Task: estimate the DFT-LDA result for Ca₆SnGeO₂ [Fm-3m] (remark: doubtful: it includes the strain energy of another functional's geometry).
Answer: mixing energy relative to Ca₃SnO and Ca₃GeO in the Pm-3m structure 4.685 meV atom⁻¹